Computed values

Q: What does PBE give for ThFe2Si2 in I4/mmm (no spin)?
A: The D_calc is 8.45 g/cm³, the cohesive energy (E_coh) is 5.75 eV per atom and the DOS at EF is 0.70 per eV per atom.